With r2SCAN+U, we obtain for orthorhombic La2FeO5 (No. 62) a formation energy from the elements of -2.9 eV per atom. With r2SCAN, we obtain for LiTi2O4 spinel a B0 of 140 GPa. Calculations on cubic BaPo (No. 225) with HSE06 with spin-orbit coupling where it matters, averaged at 300 K, over all directions yield a ⟨mh*⟩ (HSE06) of 0.38 m_e. With HSE06 with spin-orbit coupling where it matters, over all directions, we obtain for orthorhombic CaCd3O4 (No. 65) an electron effective mass m* of 0.22 m_e. Calculations on the (001) surface of BaCu3O4 (Cmmm) with RPBE (remark: relaxed again to a volume 9% larger than its try's) yield an Ead of H using RPBE of -0.45 eV. With r2SCAN+rVV10, we obtain for rhombohedral Ho3CrO6 (No. 148) an electron density-of-states effective mass of 3.50 m_e, a density of states effective mass of holes mdh of 10.59 m_e, a minimum energy separation to the next conduction band for states near the CBM of 0.09 eV, an electron effective mass in the lightest direction of 2.42 m_e, a maximum directional electron effective mass of 4.02 m_e and an energy separation between the CBM and the opposite-spin conduction band edge of 0.37 eV. With r2SCAN, we obtain for NbSn (P213) (remark: −1.33 eV on another face) a ΔE_N* (r2SCAN) of -0.81 eV. Measurements on YCuO2 (phase not stated) find an optical gap of 3.5 eV. With HSE06, we obtain for delafossite YCuO2 (R-3m) a theoretical Eg of 3.9 eV. Calculations on the wolframite-type ZnMoO4(010) surface with r2SCAN yield an adsorption energy for H2O bound to a cationic metal or metalloid centre of -0.75 eV, an adsorption energy for NH3 bound to a cationic metal or metalloid centre of -0.93 eV and a cation-site adsorption energy of H2O relative to that of NH3 of 0.18 eV. Calculations on Ta24W7Cu (Fm-3m) with r2SCAN yield a D_calc of 17.11 g/cc, an energy above the lowest-energy combination of other phases of 46 meV/atom, an E_coh per atom of 7.84 eV per atom and a total DOS at the Fermi energy of 0.97 per eV per atom. With HSE06, we obtain for monoclinic Ca3TeO6 (No. 14) a theoretical smallest direct gap of 5.74 eV and a theoretical band gap including spin-orbit coupling of 5.46 eV. With r2SCAN+rVV10, we obtain for the monoclinic C6O2N4F6(100) surface (No. 14) a valence band maximum below the vacuum level of 8.1 eV. Calculations on hexagonal La3AgSnS7 (No. 173) with HSE06 yield a net spin moment of 0.0 μB/atom. Calculations on orthorhombic K2ZnSiO4 (No. 29) with r2SCAN yield an electron effective mass m* of 0.45 m_e. Calculations on orthorhombic Hf3InN (No. 63) with r2SCAN yield a shear modulus G of 85 GPa and a modulus of elasticity of 213 GPa. With r2SCAN, we obtain for Ca2PdGe3 (P6/mmm) a formation energy from the elements of -0.7 eV per atom.